Within HSE06, the Sr self-interstitial (Sr(i)) in Sr3Sc2O6 (space group I4/mmm, tetragonal) (remark: further charges may be stable) is found to have a transition level above valence band (+2/+1) of 3.70 eV and a transition level below conduction band (+2/+1) of 0.35 eV. Cs2Mn(SO4)2·6H2O(10-2) surface (space group P2_1/c, monoclinic) (top layer H, then H and H, from the bulk band edges) was studied in HSE06, where its electron affinity equals 0.5 eV.